DFT results

MnNb4 (space group I4/m); DFT (LDA); density of states within about 0.2 eV of the Fermi level 0.912 states/eV per atom
TaNbSiC3 (space group P3m1); DFT-PBEsol; bulk modulus 209 GPa
AlAsSiSe (space group P3m1); DFT (LDA); lowest optical phonon at the zone centre (negative if imaginary) 64.32 cm⁻¹
GeSi5C2 (space group Amm2), at 4.5 GPa; vdW-DF3-opt2; density of states within about 0.2 eV of the Fermi level 0.123 states/eV per atom
Cu2ScLaO4 (space group P-3m1), with the lattice vectors of YScCu2O4; EV93; mean electronic relative permittivity 5.609; long-wavelength refractive index (mean over directions) 2.368; birefringence (extraordinary less ordinary index) -0.126
In2AlP2As (space group Cm); DFT-r2SCAN (remark: without LO-TO splitting); highest zone-center phonon frequency 405 cm-1
HgMg5O6 (space group P-6m2); DFT-PBEsol; bulk modulus 118 GPa
Zn2Au3Ta (space group P4/mmm); DFT-HSE06; density of states within about 0.2 eV of the Fermi level 0.320 states/eV per atom